C$_{14}$H$_{14}$N$_{4}$O$_{3}$S [P2$_{1}$, #4]
functional: r2SCAN+rVV10
mean atomic volume: 9.3 Å3/atom

rubidium beryllium chloride Rb$_{2}$BeCl$_{4}$ [P2$_{1}$/m, #11]
functional: r2SCAN+rVV10
mean atomic volume: 27.2 Å3/atom